Calculated properties

[PBEsol] SnPbSSe [R3m], neutral vacant selenium site, simulation box of 28 atoms: mean radial displacement of the defect's first coordination shell (positive outward) = -0.099 Å, largest displacement of a host atom = 0.263 Å
[PBEsol] Zn2HgSeTe2 [P3m1], neutral antisite tellurium on the mercury sublattice, simulation box of 24 atoms: mean radial displacement of the defect's first coordination shell (positive outward) = 0.114 Å, largest displacement of a host atom = 0.706 Å